Computed values

Task: estimate the RPBE on rescaled r²SCAN geometries result for a free-standing 3.08 nm thick (100) film of cubic tantalum mononitride (TaN) [Fm3̄m] (14-layer slab) (remark: not checked against measurements; partly reconstructed from the ideal cut).
Answer: excess energy over the bulk crystal (0 K) -0.015 eV/atom and excess energy per nominal surface area (0 K) -0.33 J/m²

Q: What does RPBE on rescaled r²SCAN geometries give for a free-standing 1.93 nm thick (0001) film of hexagonal Al-Ir compound Al₃Ir [P6₃/mmc] (15 atomic layers, Al termination on both faces, as-cut d_12 = 1.32 Å to the mixed Al/Ir subsurface layer) (remark: not checked against measurements)?
A: The excess energy over the bulk crystal (0 K) is 0.128 eV/atom and the excess energy per nominal surface area (0 K) is 1.27 J/m².

Task: estimate the r2SCAN meta-GGA result for a free-standing 0.69 nm thick (111) film of AuAl2 [Fm-3m] (6 atomic layers, both faces Al-terminated and cut 0.87 Å above the next Au layer) (remark: not checked against measurements).
Answer: excess energy over the bulk crystal (0 K) 0.388 eV/atom and excess energy per nominal surface area (0 K) 1.19 J/m²

Q: What does RPBE on rescaled r²SCAN geometries give for a free-standing 0.86 nm diameter [110] nanowire of tetragonal titanium trialuminide (Al₃Ti) [I4/mmm] (D0₂₂ phase, 20 atoms per 1D unit cell, Al₁₅Ti₅) (remark: not checked against measurements)?
A: The excess energy over the bulk crystal (0 K) is 0.736 eV/atom and the excess energy per nominal surface area (0 K) is 1.58 J/m².

Task: estimate the PBEsol on rescaled r²SCAN geometries result for a free-standing 0.62 nm diameter [100] nanowire of cubic tantalum monocarbide (TaC) [Fm3̄m] (12 atoms per unit cell, composition Ta₆C₆) (remark: not checked against measurements).
Answer: excess energy over the bulk crystal (0 K) 1.190 eV/atom and excess energy per nominal surface area (0 K) 2.67 J/m²

Task: estimate the r2SCAN meta-GGA result for a free-standing 1.28 nm thick (001) film of orthorhombic rhodium silicide (RhSi) [Pnma] (16-atomic-layer slab, Si-terminated on both sides, unrelaxed spacing of 0.93 Å to the subsurface Rh layer) (remark: not checked against measurements).
Answer: excess energy over the bulk crystal (0 K) 0.302 eV/atom and excess energy per nominal surface area (0 K) 2.26 J/m²

Q: What does r2SCAN meta-GGA give for a free-standing 0.64 nm diameter [100] nanowire of orthorhombic palladium monosilicide (PdSi) [Pnma] (12 atoms per unit cell, composition Pd₆Si₆) (remark: not checked against measurements)?
A: The excess energy over the bulk crystal (0 K) is 0.825 eV/atom and the excess energy per nominal surface area (0 K) is 1.42 J/m².

Q: What does RPBE on rescaled r²SCAN geometries give for a free-standing 2.9 nm thick (0001) film of hexagonal rhenium (Re) [P6₃/mmc] (13-layer slab) (remark: not checked against measurements)?
A: The excess energy over the bulk crystal (0 K) is 0.156 eV/atom and the excess energy per nominal surface area (0 K) is 2.43 J/m².